First-principles data

formula, space group, system, method, IP [eV]
NaEu(C2O4)(SO3)·3H2O, P-1, "(110) surface, ending in O (out of OH2) over H, OS, O, 2 H (out of OH2) and H, from the bulk band edges", r2SCAN+rVV10, 6.09
olivine-type Mg2SiSe4(121) surface, -, "outermost layer Se, subsurface 2 Se, from the bulk band edges", HSE, 6.69
monazite lanthanum phosphate(011) surface, -, "outermost layer O, subsurface O and La, from the bulk band edges", HSE, 8.24
calcium azide (Ca(N3)2), "Fddd, No. 70", "(001) face, outermost layer half a plane of N, subsurface Ca, from the bulk band edges", HSE, 8.18